Computed values

Q: What does r2SCAN with HSE06 band edges give for a gallium-site vacancy (V_Ga) in Ga₃AlN₄ (P4̄3m) (remark: further charges may be stable)?
A: The unpaired electron number in the q = +3 state is 0.00, the unpaired electron number in the q = 0 state is 3, the unpaired electron number in the q = -1 state is 2, the unpaired electron number in the q = -2 state is 1 and the unpaired electron number in the q = -3 state is 0.00.

Task: estimate the r2SCAN+rVV10 with HSE06 band edges result for a europium substitutional on silver (Eu_Ag) in AgGaSiSe₄ (I4̄).
Answer: unpaired electron number in the q = +1 state 7 and unpaired electron number in the q = -1 state 7